First-principles data

- L21 ZrCo<sub>2</sub>Al: PET-OMat-S (machine-learned potential) polycrystalline P-wave velocity 6.037 km/s, speed of sound (shear waves, polycrystal) 3.285 km/s, elastic Debye temperature θ<sub>D</sub> 453.5 K
- Ru7Al [Fm-3m]: r2SCAN meta-GGA polycrystalline P-wave velocity 6.678 km/s, speed of sound (shear waves, polycrystal) 3.657 km/s, elastic Debye temperature θ<sub>D</sub> 508.1 K